DFT results

[r2SCAN+rVV10] OH-terminated amorphous InGaZnO4 (6.9 OH nm⁻²), band of the O-H stretch of OH bonded to Ga and In (one mode per cell) at the reacting site before the step O-H* + Si2Cl6 → O-Si(SiCl3)Cl2* + HCl (SiCl3 = trichlorosilyl), 1.2 nm² surface cell (remark: one small patch, and a learned potential made the glass): average length of the stretching bonds = 0.965 angstrom, Cartesian force constant of the bonded pair projected onto the bond axis = 48.9 eV/Å²
[rev-vdW-DF2] amorphous Si3N4 with 4.3 NH2/nm² and 4.3 NH/nm², band of the antisymmetric N-H stretch of hydrogen-bonded NH2 bonded to Si (one mode per cell) at the reacting site after the step N-H* + SiMe3(NMe2) → N-SiMe3* + HNMe2, 1.2 nm² surface cell (remark: one small patch, and a learned potential made the glass; the product may have lower forms): average length of the stretching bonds = 1.020 angstrom
[PBEsol] α-cristobalite SiO2(101) with 4.9 single silanols per nm², band of the O-H stretch of weakly hydrogen-bonded OH bonded to Si (3 modes per cell) at the reacting site before the step La-O-H* + HfCl4 → La-O-HfCl3* + HCl (earlier: LaCp3 binds at O-H and loses Cp as CpH, then H2O replaces the grafted group's Cp with OH, releasing CpH (twice)), 1.6 nm² cell (remark: other bonds also changed, which the equation doesn't show): average length of the stretching bonds = 0.977 angstrom
[r2SCAN+rVV10] (2×1) Si(001) with Cl termination everywhere else, band of the Si-Cl stretch of Cl bonded to Si (one mode per cell) at the reacting site after the step SiHCl3(g) → SiHCl2* + Cl* (at the two atoms of one dimer (bare Si and bare Si)), 2.4 nm² surface cell (remark: the product may have lower forms): average length of the stretching bonds = 2.063 angstrom, Cartesian force constant of the bonded pair projected onto the bond axis = 14.3 eV/Å²
[rev-vdW-DF2] TiN(111) terminated by a full O layer in the next N positions, with H bound to one O in three, band of the antisymmetric Ti-O stretch of O bonded to three Ti (16 modes per cell), 0.9 nm² surface cell (remark: an idealized termination): average length of the stretching bonds = 1.976 angstrom
[rev-vdW-DF2] hexagonal La2O3(0001) hydroxylated to 10.0 OH groups per nm², band of the Mo-O stretch of OH bonded to two La and Mo (one mode per cell) at the reacting site after the step O-H* + MoO2Cl2 → O-MoO2Cl* + HCl, 1.2 nm² surface cell (remark: one of several forms of this termination; the product may have lower forms): average length of the stretching bonds = 2.086 angstrom
[PBEsol] ruthenium(0001) carrying a quarter monolayer of oxygen in hcp hollows, (2×2), band of the Mo-O stretch of O bonded to Mo and two Ru (one mode per cell) at the reacting site after the step MoO2Cl2 → MoO2Cl* + Cl*, 1.0 nm² surface cell (remark: the product may have lower forms): average length of the stretching bonds = 1.921 angstrom
[rev-vdW-DF2] hydroxylated α-Al2O3(0001) surface with 15.3 bridging OH groups per nm², band of the antisymmetric Hf-O stretch of O bonded to two Al and Hf (mixed with the bend of OH bonded to two Al; skeletal bend at Al bonded to six O; the lower in wavenumber of 2 such; one mode per cell) at the reacting site after the step O-H* + (O)2HfCl2* → (O)3HfCl* + HCl (earlier: HfCl4 binds at O-H and loses Cl as HCl, then the grafted group loses Cl as HCl to another O-H), 1.4 nm² surface cell (remark: the product may have lower forms): average length of the stretching bonds = 1.929 angstrom